Simulation summary

When bismuth on the hafnium site in baddeleyite-type HfO$_{2}$ (charge 0, spin 1/2, about C1 symmetry, nucleus: O with 3 Hf at 2.15 to 2.22 Å, 1 Bi at 2.26 Å and 1 O at 2.47 Å, 2.26 Å from the atom with the most spin) is calculated with PBEsol on HSE06 geometries (remark: this charge is never the stable one), the Fermi contact hyperfine coupling a$_{iso}$ of ¹⁷O is -42.6 MHz, the anisotropic ¹⁷O hyperfine coupling constant b (A∥ = a + 2b) is -19.7 MHz, the C$_{Q}$(¹⁷O) is -2.12 MHz and the spin density integrated over the atom's Voronoi cell is 0.125 electrons.

We ran r2SCAN on HSE06 geometries on La on Al's site next to interstitial O in alpha-Al2O3 (R-3c) (charge +1, spin 1/2, about C1 symmetry, nucleus: O with 4 Al at 1.82 to 1.99 Å, 2.96 Å from the atom with the most spin) (remark: in a test radical the isotropic part was over 25% off the all-electron value) and found that its Fermi contact hyperfine coupling a$_{iso}$ of ¹⁷O is -3.40 MHz and its anisotropic ¹⁷O hyperfine coupling constant b (A∥ = a + 2b) is -2.45 MHz.